First-principles data

According to LDA, NiSn2 (Fm-3m) has an elastic stiffness c44 of 31.87 GPa, a ν_VRH of 0.340, a vL (polycrystal) of 4.368 km/s, a transverse elastic wave velocity in the polycrystal of 2.149 km/s and a Debye temperature derived from elastic moduli of 267.0 K.

At the optB88-vdW level, Ca4Pt2FeNiN2 (I4/mmm) ((001) in-plane biaxial strain of +1.6%) shows a magnetic moment of 0.15 μ_B/atom.